{"compound": "hydrogen abstraction from NH3* by acac*, yielding NH2* and Hacac*, on Ni(111)", "system": "Hacac: acetylacetone (enol), acac: acetylacetonate", "method": "rev-vdW-DF2", "remark": "not checked against measurements", "reaction energy at infinite separation of the adsorbed species [eV]": 0.49}
{"compound": "the reaction Ir(CH2CHCH2)2* → Ir(CH2CHCH2)(CH2CCH2)* + H* on Si-terminated IrSi(011) (axes b < a < c)", "method": "r2SCAN+rVV10//rev-vdW-DF2", "remark": "this method puts whole depositions too far uphill", "reaction energy at infinite separation of the adsorbed species [eV]": -0.49}
{"compound": "amorphous Al2O3 film surface with an areal OH density of 7.2/nm²", "system": "reaction O-H* + MoCp2H2 → O-MoH(C5H5)2* + H2 (MoCp2H2 = bis(cyclopentadienyl)dihydridomolybdenum), supercell area of 1.11 nm²", "method": "HSE06-D3(BJ)//r2SCAN+rVV10", "remark": "not checked against measurements; one patch of a glass that a learned potential made; the slab has a lower form", "overall reaction energy, separated reactants to separated products [eV]": -0.05}
{"compound": "bare W(110)", "system": "reaction [S]* + Hf(MeCp)2Me(OMe) → Me* + [S]Hf(MeCp)2(OMe)* (Hf(MeCp)2Me(OMe) = methoxo(methyl)bis(methylcyclopentadienyl)hafnium) at a full inhibitor layer of butanethiol (bound by BuSH → C4H9* + S* + ½ H2; 2.7 per nm²), 1.48 nm² cell", "method": "r2SCAN+rVV10", "remark": "not checked against measurements", "reaction energy from the separated reactants to the adsorbed products [eV]": 0.58, "overall reaction energy, separated reactants to separated products [eV]": 3.86}
{"compound": "reaction CH3C(N)NC(CH2)CH2O* + O* → CH3C(N)NC(CH2)CHO* + OH* on the Cu(111) surface", "method": "RPBE//rev-vdW-DF2", "remark": "not checked against measurements", "reaction energy at infinite separation of the adsorbed species [eV]": -0.07}
{"compound": "cyclo[C(CHCH2)CHCHCHCHCH]* → cyclo[C(CHCH)CHCHCHCHCH]* + H* on Mo(321)", "method": "RPBE//rev-vdW-DF2", "remark": "not checked against measurements", "reaction energy at infinite separation of the adsorbed species [eV]": -0.16}
{"compound": "dissociation of adsorbed B2 into 2 adsorbed B atoms on Rh(111)", "method": "optB88-vdW//rev-vdW-DF2", "remark": "not checked against measurements", "reaction energy at infinite separation of the adsorbed species [eV]": -0.09}
{"compound": "the reaction SiH2F* → SiHF* + H* on Si-terminated TaSi2(10-12)", "method": "rev-vdW-DF2", "remark": "not checked against measurements; the surface itself rearranges", "reaction energy at infinite separation of the adsorbed species [eV]": -0.35}
{"compound": "amorphous Si2N2O surface terminated with 1.7 NH2, 3.4 OH and 3.4 NH groups per nm²", "system": "reaction O-H* + Hf(NEtMe)4 → O-Hf(NEtMe)3* + HNEtMe (Hf(NEtMe)4 = tetrakis(ethylmethylamido)hafnium), supercell area of 1.18 nm²", "method": "optB88-vdW//r2SCAN+rVV10", "remark": "not checked against measurements; its edge-sharing tetrahedra may be unusually reactive; one patch of a glass that a learned potential made; the slab has a lower form", "reaction energy from the separated reactants to the adsorbed products [eV]": -2.52, "overall reaction energy, separated reactants to separated products [eV]": -1.68, "ΔE, separated reactants → separated products, annealed surface [eV]": -1.85, "energy of desorption of the volatile product [eV]": 0.83}
{"compound": "the reaction SiH3N(CH3)2* → SiH2N(CH3)2* + H* on Si-terminated CoSi2(111)", "method": "RPBE//rev-vdW-DF2", "remark": "not checked against measurements", "reaction energy at infinite separation of the adsorbed species [eV]": -1.11}
{"compound": "bare Ru(0001)", "system": "reaction AlMe2(OiPr) → AlMe(OiPr)* + Me* (AlMe2(OiPr) = isopropoxodimethylaluminium) at a full inhibitor layer of bis(dimethylamino)dimethylsilane (bound by SiMe2(NMe2)2 → SiC6H17N2* + ½ H2; 1.9 per nm²), 1.57 nm² cell", "method": "r2SCAN+rVV10", "remark": "not checked against measurements; the inhibitors move aside, over an unknown barrier", "reaction energy from the separated reactants to the adsorbed products [eV]": -1.23}
{"compound": "MoCl2* dissociation to MoCl* and Cl* on Mo/Si-terminated t-MoSi2(110)", "method": "rev-vdW-DF2", "remark": "this method puts whole depositions too far uphill", "reaction energy at infinite separation of the adsorbed species [eV]": 0.58}
{"compound": "pristine TiN(100)", "system": "reaction RuO4 → RuO3* + O* at a full inhibitor layer of 1,2,4-triazole (bound by triazole → C2H2N3* + ½ H2; 5.6 per nm²), supercell area of 1.78 nm²", "method": "optB88-vdW//r2SCAN+rVV10", "remark": "not checked against measurements", "reaction energy from the separated reactants to the adsorbed products [eV]": -1.23}
{"compound": "Si0.5Ge0.5(100)-(2×1) surface, each dimer atom capped by one H", "system": "etch step H(g) → H (on its neighbour Si), with the surface's Si-Si parted (the first reaction of H• near the Ge-Si dimer bond of (*Ge)2(*SiH)GeH), cell area 1.22 nm²", "method": "RPBE//r2SCAN+rVV10", "remark": "not checked against measurements; one random arrangement of the alloy", "reaction energy from the separated reactants to the product [eV]": -0.92}
{"compound": "the reaction CH2CCHC* → CHCCHC* + H* on Ni/Si-terminated NiSi(010) (axes b < a < c)", "method": "RPBE//rev-vdW-DF2", "remark": "not checked against measurements; the surface itself rearranges", "reaction energy at infinite separation of the adsorbed species [eV]": 0.66}
{"compound": "dissociation of adsorbed CNH2 to adsorbed NH2 and C on the Ru/Si termination of CsCl-type RuSi(110)", "method": "r2SCAN+rVV10//rev-vdW-DF2", "remark": "not checked against measurements", "reaction energy at infinite separation of the adsorbed species [eV]": 0.35}